First-principles data

When ZrGe2O6 (space group #162) is calculated with Boltzmann equation in r²SCAN, the share of the lattice thermal conductivity that is tunnelling between modes at 600 K by the Boltzmann equation in r2SCAN is 8.16 %, the ratio of the best direction's lattice thermal conductivity to the worst's at 600 K by the Boltzmann equation in r2SCAN is 1.13, the lattice thermal conductivity in its worst direction at 600 K by the Boltzmann equation in r2SCAN is 7.49 W/(m K), the mean width of the phonons, as a share of their frequency, at 600 K by the Boltzmann equation in r2SCAN is 2.75 % and the mean lattice thermal conductivity in r2SCAN at 600 K is 8.12 W/(m K).

When wolframite InTaO4 is calculated with DFT-r2SCAN, the density is 8.22 g/cm³, the energy above competing phases is -59 meV/atom and the cohesive energy is 6.22 eV/atom.

When HfSnO4 (space group #65) is calculated with phonons at Γ and the response to a field (r²SCAN), the static permittivity, as AMSET was given it is 16.4 and the polar phonon's effective energy is 73 meV.

We ran DFT-r2SCAN on TlThVTe5 (space group Pmma) and found that its largest atomic moment is 1.99 μB, its magnetisation is 0.00 T, its size of the spin polarisation at Fermi level is 0.00 % and its lead of parallel spins over the best other order is -5 meV per magnetic atom.

When Zr(SO4)2 (space group Pnma) (temperature: 300) is calculated with DFT-HSE06, the lattice thermal conductivity along c at 300 K by the Boltzmann equation in HSE06 is 1.13 W/(m K).

When Ti2VO4 (space group C2/m) is calculated with r²SCAN+U, the volume is 11.2 Å³ per atom.

When the (110) surface of CaLa2Sb2 (space group I4/mmm) is calculated with r²SCAN+rVV10, the surface energy is 0.56 J/m².

When ZnIn2SnP4 (space group I-4) is calculated with r²SCAN+rVV10, the density is 4.67 g/cm³, the energy above competing phases is 3 meV/atom and the cohesive energy is 3.38 eV/atom.

We ran optB86b-vdW on Y8C3O (space group #166) and found that its formation energy is -0.81 eV per atom.

When CuZnW2O8 (space group #2) is calculated with r²SCAN+U with independent particles and r²SCAN+U's gap, where absorption reaches 1 per μm (remark: 0.32 eV above the gap), the photon energy at which absorption reaches 1 per μm is 1.40 eV.

When α-SrAl2O4 is calculated with r²SCAN+rVV10, the shear modulus is 49 GPa and the Young's modulus is 124 GPa.

We ran r²SCANh on ZrMoO5 (space group #15) and found that its static dielectric constant is 33.8.